{"compound": "MgHfTiO5", "space_group": "#38", "method": "SevenNet-0 (machine-learned potential)", "isotropic shear modulus μ (Hill approximation) [GPa]": 59.35, "Young's modulus (Voigt–Reuss–Hill average) [GPa]": 157.1, "Poisson's ratio (Voigt–Reuss–Hill average)": 0.324, "longitudinal sound speed in the polycrystalline material [km s⁻¹]": 6.469, "polycrystalline shear wave velocity [km s⁻¹]": 3.303, "ΘD (elastic) [K]": 473.3}
{"compound": "ZrTi2Si2Ge", "space_group": "Cmmm", "system": "at 15 GPa", "method": "PET-OMat-S (machine-learned potential)", "V/N [Å³/atom]": 14.7}
{"compound": "ScPb2SbO6", "space_group": "#44", "system": "under biaxial strain of -2.4% in the (100) plane", "method": "PBE", "V/N [Å³/atom]": 13.5}
{"compound": "MoAg", "space_group": "#221", "method": "r²SCAN", "remark": "doubtful: it includes the strain energy of another functional's geometry", "formation energy per atom [eV per atom]": 1.05}
{"compound": "Sr2SbNbO6", "space_group": "#123", "method": "SevenNet-l3i5 (machine-learned potential)", "isotropic shear modulus μ (Hill approximation) [GPa]": 56.85, "Young's modulus (Voigt–Reuss–Hill average) [GPa]": 146.8, "stiffness matrix element C11 [GPa]": 253.2, "stiffness matrix element C12 [GPa]": 47.67, "stiffness matrix element C13 [GPa]": 55.45, "stiffness matrix element C33 [GPa]": 229.3}
{"compound": "α-gallium orthoarsenate", "system": "under biaxial strain of -2% in the (0001) plane", "method": "PBE", "electron effective mass [m₀]": 0.43}
{"compound": "BiGa2N3", "space_group": "#156", "method": "PET-OMat-S (machine-learned potential)", "formation energy per atom [eV per atom]": 0.07}
{"compound": "antimony tritelluride", "system": "freestanding sheet", "method": "PET-OMat-S (machine-learned potential)", "average two-dimensional elastic modulus E2D [N/m]": 43.00}
{"compound": "Bi2Te3", "system": "sheet, +1% biaxial strain in its plane", "method": "PW91", "remark": "without LO-TO splitting", "top zone-centre optical mode [cm^-1]": 138}
{"compound": "K2LiV3F12", "space_group": "#166", "method": "PBE+U", "formation energy per atom [eV per atom]": -3.21}
{"compound": "L11 NiCu", "system": "under biaxial strain of +2% in the (0001) plane", "method": "LDA", "remark": "doubtful", "density of states within about 0.2 eV of the Fermi energy [states/eV per atom]": 0.884}
{"compound": "Li2TaVO6", "space_group": "#146", "method": "LAK", "calculated band-gap energy [eV]": 2.85}
{"compound": "NbMo3", "space_group": "#223", "method": "AM05", "V/N [Å³/atom]": 16.1}
{"compound": "InAlS3", "space_group": "#148", "method": "WC", "electron effective mass [m₀]": 0.13}
{"compound": "SnGePCl", "system": "sheet", "method": "PBE", "calculated band-gap energy [eV]": 1.12}
{"compound": "In2Al3NP4", "space_group": "#160", "system": "6 GPa", "method": "PBEsol", "V/N [Å³/atom]": 18.9}
{"compound": "Hf2TaNbC4", "space_group": "#74", "system": "Imma ordering, 46% unlike pairs", "method": "WC", "density of states within about 0.4 eV of the Fermi energy [states/eV per atom]": 0.282}
{"compound": "PbHfO3", "space_group": "P4mm", "method": "PBEsol", "density ρ [g cm⁻³]": 10.28, "average nearest-neighbor distance [angstrom]": 2.134, "unit cell dimension a [angstrom]": 4.097, "cell length c [angstrom]": 4.172, "smallest separation between any lead atom and another atom [angstrom]": 2.572}
{"compound": "WMo3SeTe7", "space_group": "#6", "system": "uniaxial strain ε = +1% along [100]", "method": "PBEsol", "density of states within about 0.4 eV of the Fermi energy [states/eV per atom]": 0.363}
{"compound": "Pb2C", "space_group": "#74", "method": "PBEsol", "formation energy per atom [eV per atom]": 0.79}
{"compound": "double perovskite Ba2CaTeO6", "method": "PBE", "electron effective mass [m₀]": 0.47}
{"compound": "Bi6SSe2Te6", "system": "sheet", "method": "HSE06", "calculated band-gap energy [eV]": 1.50}
{"compound": "Sn2HfTiO6", "space_group": "#38", "system": "uniaxial strain ε = -2.4% along [001]", "method": "PET-MAD-S 1.6 (machine-learned potential)", "V/N [Å³/atom]": 13.4}
{"compound": "TaAg3", "space_group": "#221", "system": "uniaxial strain ε = +1.5% along [111]", "method": "PBE", "remark": "doubtful", "strain energy [meV atom⁻¹]": 1.251}
{"compound": "Ag2CuSn", "space_group": "#156", "system": "2.5 GPa", "method": "LDA", "remark": "doubtful", "mean Fermi speed [10⁵ m/s]": 9.321}
{"compound": "Mg2GaAl3O8", "space_group": "#12", "method": "PBEsol+D3", "remark": "doubtful: it includes the strain energy of another functional's geometry", "formation energy per atom [eV per atom]": -2.84}
{"compound": "TiSi2O6", "space_group": "C222", "method": "rigid-ion Morse (force field)", "lowest optical phonon frequency at Γ (imaginary shown as negative) [cm^-1]": -55.29}
{"compound": "GeIn2S2Te2", "space_group": "Imm2", "method": "PET-MAD-S 1.6 (machine-learned potential)", "remark": "without LO-TO splitting", "top zone-centre optical mode [cm^-1]": 276}
{"compound": "lead zirconium oxide", "space_group": "#221", "method": "LDA", "density ρ [g cm⁻³]": 8.299, "unit cell dimension a [angstrom]": 4.108, "Zr-site bond length averaged over the 6 nearest neighbours [angstrom]": 2.054, "experimental value": "density 7.9826 g/cm³ (cubic perovskite, 520 K, X-ray density from lattice constant), a = 4.16 Å (cubic perovskite, paraelectric, 523 K)"}
{"compound": "Ru6Ir", "space_group": "#164", "system": "under biaxial strain of +0.8% in the (10-10) plane", "method": "r²SCAN", "cell length c [angstrom]": 30.28, "density ρ [g cm⁻³]": 13.73, "average nearest-neighbor distance [angstrom]": 2.654, "minimum distance from Ru to its nearest neighbors [angstrom]": 2.622, "longest Ru bond length in the first coordination shell [angstrom]": 2.732, "(10-10) out-of-plane strain [%]": -0.534}
{"compound": "KSbS2", "space_group": "#15", "method": "BLYP", "electron effective mass [m₀]": 0.49}
{"compound": "Ru4GeSi3", "space_group": "#146", "system": "(0001)-plane biaxial strain: +2%, cell clamped out of plane", "method": "PBEsol", "average nearest-neighbor distance [angstrom]": 2.412, "minimum distance from Si to its nearest neighbors [angstrom]": 2.409, "longest Si bond length in the first coordination shell [angstrom]": 3.003}